DFT results

At the SevenNet-l3i5 (machine-learned potential) level, an iron substitutional on rhodium (4-fold site) in YRh6Si4 (P-6m2) (sublattice concentration 1/18) shows a substitution energy of 0.99 eV.

According to HSE, the (100) facet of BeCN2 (I-4m2) (thickness t = 14.8 Å) has a VBM depth below vacuum of 6.86 eV.

At the PBEsol+D3(BJ) level, the (100) surface of U2W (I4/mmm) (6.8 Å film) shows a surface energy of 3.63 J m-2.

According to GGA-PBEsol, TiCu9In2 (R-3m) has a DOS near E_F (about ±0.4 eV) of 0.515 states/eV per atom.

According to r2SCAN+SOC, a neutral Ge vacancy (3-fold site) in Ge2Si5C5 (P3m1) (48-atom cell) has a DOS near E_F (about ±0.4 eV) of 0.181 states/eV per atom.

According to r2SCAN+D3(BJ), BiTe2 (C2/m) has a harmonic mean of the directional hole effective masses of 0.154 m₀.

At the r²SCAN level, a neutral interstitial hydrogen atom in Ta4SiC2 (Cmcm) (42 atoms per supercell, pure elements as reference) shows a defect formation energy of 0.42 eV.

At the rev-vdW-DF2 level, the (101) facet of Hf3Ru2Ir (P4/mmm) (thickness t = 9.2 Å) shows a theoretical VBM–CBM gap of 0.00 eV.